Simulation summary

| crystal | case | method | remark | result |
|---|---|---|---|---|
| Pt(CH2) adsorbed on Si-terminated PtSi(011) (axes b < a < c) | - | rev-vdW-DF2 | - | q_ads (Bader) -1.00 e; work-function difference between the surface with and without the adsorbate, one adsorbate per 1.58 nm² -0.13 eV; highest harmonic vibrational frequency of the adsorbate 3017 cm⁻¹ |
| clean tungsten (110) surface | reaction Ru(EtCp)2 → C14H17Ru* + H* (by C-H scission; Ru(EtCp)2 = bis(ethylcyclopentadienyl)ruthenium) at a full inhibitor layer of (dimethylamino)trimethylsilane (bound by SiMe3(NMe2) → SiC5H14N* + ½ H2; 2.0 per nm²), less one molecule per cell,, 1.48 nm² supercell, gas pressure 10 Pa | transition-state theory on rev-vdW-DF2//r²SCAN+rVV10 | not checked against measurements; other bonds change too; with estimated vibrations | common logarithm of the rate coefficient for the reverse process (per second) at 250 °C 4.0; lg of the reactive collision probability at the surface at 250 °C 0.0 |
| H⁻ formation from gaseous AlH2(NiPr2) by electron-induced ion-pair dissociation, leaving AlH(NiPr2)⁺ | - | ωB97M-V//ωB97X-D3(BJ) | not checked against measurements | thermochemical onset at 0 K 8.65 eV |
| amorphous Al2O3 with 7.2 F per nm² | surface Al atom (bonded to F and 3 O, and to N of the adsorbate; 1.6 Å below the adsorbate-free surface's top heavy atom) beside intact adsorbed SiH(NMe2)3, coverage 0.90 per nm² | r²SCAN ΔSCF on r²SCAN+rVV10 geometries | its lab check passed, but had no case like this; one small patch, and a learned potential made the glass; the surface is metastable, as it has a lower form | Al 2p3/2 binding energy shift relative to the substrate peak 0.38 eV; initial-state Al 2p3/2 chemical shift referenced to the substrate signal 0.44 eV; Al 2p3/2 final-state shift vs. the substrate line -0.06 eV |